Simulation summary

* monoclinic hafnium oxide (space group P21/c), Si-Cu pair (Si(Hf)–Cu(i)), charge -1, atom: Cu with 5 O at 2.04 to 2.42 Å, 1 Si at 2.16 Å and 3 Hf at 2.73 to 2.80 Å, part of the defect: r²SCAN ground-state Bader charge of Cu 0.39 e
* ruthenium (Ru) (space group P63/mmc), (0001) cleavage through a layer of substitutional Cu on Ru sites, Γ_Cu = 7.9 nm⁻² (1 per 2 primitive 2D cells), cell charge q = 0, cut between atomic planes spaced by 2.13 Å, post-cleavage state with Cu on the geometry-optimized surface: r²SCAN (remark: r2SCAN probably overstates the clean faces' magnetism) Cu Bader charge 0.03 e, closest Cu-Ru contact 2.638 Å, Cu height above the topmost host atom 0.11 Å